First-principles data

With DFT (PBEsol), we obtain for the (010) surface of zirconium cobalt trihydride (ZrCoH3) [Cmcm] (5.1 Å thick) a calculated E_gap of 0.0 eV.
With PBE+D3(BJ), we obtain for Be2 Br3 Cl1 [Cm] a mean clamped-ion dielectric constant of 2.986 and a directionally averaged long-wavelength refractive index of 1.728.